{"compound": "RuSi", "space_group": "Pnma, no. 62", "method": "DFT (r2SCAN)", "elastic-constant Debye temperature TD [K]": 532.1}
{"compound": "Cs2SeSO5", "space_group": "P1", "method": "SevenNet-l3i5 (machine-learned potential)", "elastic-constant Debye temperature TD [K]": 134.1}